Computed values

An O atom (bonded to 2 In and 1 Ga; to 3 In and 1 Ga without the defect; 3.82 Å from the defect) at interstitial H (charge -1; as a hydroxyl; nearest metals Ga at 2.2 Å, Ga at 2.5 Å, Ga at 2.7 Å, Zn at 2.8 Å and In at 3.0 Å) in a-InGaZnO4 was studied in LAK on r2SCAN geometries (remark: such values missed their lab check; a learned potential made the glass; metals trap two of the electrons, and in HSE06 such forms are almost never as stable as charge +1; includes a lasting rearrangement of the glass), where its quadrupole coupling C_Q of ¹⁷O equals 4.99 MHz.